DFT results

With HSE12+SOC, we obtain for Ru8PbB9 (R3m, No. 160) (far configuration) (remark: doubtful: it includes the strain energy of another functional's geometry) an E(pair) − E(isolated defects) of -0.386 eV.

Calculations on a neutral selenium-site vacancy in MoCu3Se4 (P-43m, No. 215) (simulation box of 32 atoms) with vdW-DF3-opt1 (remark: doubtful: the average over energy may be far from the value at the Fermi level itself, and can even change the other way) yield an electronic DOS in a window of about ±0.4 eV centered on the Fermi energy of 0.589 states/eV per atom.

With PET-MAD-S 1.6 (machine-learned potential), we obtain for Rb2Na2MgCd3Bi4 (Fmm2, No. 42) a Voigt–Reuss–Hill shear modulus of 10.67 GPa, an isotropic Young's modulus in the Voigt–Reuss–Hill (VRH) scheme of 27.04 GPa, a Γ-point frequency of the computational cell's topmost phonon branch of 222.2 cm⁻¹, an energy of mixing ΔE_mix (reference states: RbNaMg2Bi2 and RbNaCd2Bi2, both in space group P4mm) of -3.845 meV atom⁻¹, a Poisson's ratio from the Hill-averaged bulk and shear moduli of 0.267 and a v_L (polycrystal) of 2.408 km/s.

Calculations on Sc2Rh4ZnGe (C2/m) with HSE yield a calculated bandgap energy of 0.00 eV.

Calculations on a sheet of ZrTaSn2Se8 (P2/m) (1 layer) with HSE12 yield a calculated bandgap energy of 0.00 eV.

With GGA-PBEsol, we obtain for titanium substituting for zirconium in MgZr2As2 (P4/mbm, No. 127) (1 out of 12) an electronic DOS in a window of about ±0.4 eV centered on the Fermi energy of 0.567 states/eV per atom.

With GGA-PBEsol, we obtain for a sheet of In2Ga2S3Se (remark: doubtful) an EA of 4.29 eV.

With AM05, we obtain for Zr2MoCu (Fm-3m, No. 225) an electronic DOS in a window of about ±0.4 eV centered on the Fermi energy of 0.737 states/eV per atom.

With HSEsol, we obtain for a (101) slab of NbV4Mn5 (P4/mmm, No. 123) (film 8.5 angstroms in thickness) an electronic DOS in a window of about ±0.2 eV centered on the Fermi energy of 0.415 states/eV per atom.

Calculations on a (11-20) slab of Zn4SSe2Te (R3m, No. 160) (film 10.0 angstroms in thickness) with GGA-PBEsol yield a VBM depth below vacuum of 5.41 eV.

Calculations on a (010) slab of HgZn2S3 (Fdd2, No. 43) (film 17.6 angstroms in thickness) with BEEF-vdW yield an EA of 4.74 eV.

With r²SCAN, we obtain for a (111) slab of bcc vanadium (film 16.2 angstroms in thickness) a surface formation energy of 2.97 J/m2. Experimentally, V (bcc, Im-3m) has a mean surface energy of 2.5 J/m².